First-principles data

DFT (PBEsol) gives calcium manganite (space group Pm-3m, No. 221) (7.5 GPa) a largest spin moment on one atom of 2.127 μB. Measurements on CaMnO3 (perovskite, Pnma) at ambient pressure find an ordered moment of 2.7 μB (for Mn, 97% of Mn as Mn4+). hybrid DFT (HSE06) predicts that a sheet of CrTe2 has a largest spin moment on one atom of 3.223 μB. DFT (PBEsol) predicts that CoLaSrO4 (space group Cmcm, No. 63) (remark: doubtful) has a largest spin moment on one atom of 1.047 μB. DFT (PBEsol) gives rubidium hexafluoromanganate(IV) (space group Fm-3m, No. 225) a largest spin moment on one atom of 2.692 μB.